crystal; system; method; remark; result
Si(CH3)2F–OSiH3 + HF (aqueous Si–O cleavage, low-k organosilicate cluster model); explicit solvation by 3 further H2O, 1 mol dm⁻³ etchant, by an associative mechanism; DLPNO-CCSD(T)/CBS//B3LYP-D4 plus ωB97M-V/SMD solvation; "this method missed its lab check; the change with temperature is unreliable"; log10 of the Eyring rate per bond in s⁻¹ (80 °C, 1 mol/L of etchant) -0.6
otherwise bare GaN(10-10) surface under +3.0% biaxial strain; "reaction NH3(g) + CH3* → NH2* + CH4(g) (exchange with a surface group; the molecule's H atom bonds to the surface group's C atom, and the rest of the molecule stays on the surface) at a surface Ga atom, H* on an N next to the site, 1.40 nm² cell"; r2SCAN+rVV10; not checked against measurements; "activation barrier (from the adsorbed state) 1.60 eV; transition-state energy (relative to the separated reactants) 0.00 eV; reverse barrier (from the adsorbed products) 0.27 eV; overall barrier (largest rise from any state to a later one, desorption included) 1.68 eV"
amorphous InGaZnO4; "Zn atom (bonded to 5 O; to 6 O without the defect; 3.25 Å from the defect) at interstitial H (charge +1; as a hydroxyl; nearest metals Ga at 2.4 Å, In at 2.6 Å, Ga at 2.8 Å, Ga at 2.9 Å and Zn at 3.0 Å)"; r2SCAN meta-GGA; "such values missed their lab check; a learned potential made the glass; includes a lasting rearrangement of the glass"; "quadrupole coupling C_Q of ⁶⁷Zn 19.8 MHz; field-gradient asymmetry η 0.08"
V_O–F complex near the Si(001)/Si4O5N2 interface; a-Si4O5N2 side of interface 1, d = 0.3 Å; r2SCAN meta-GGA; "one site in one model; its depth differs with its charge; not checked against measurements"; binding energy (positive if bound) relative to a free F atom (Fermi level at the VBM of Si) 4.75 eV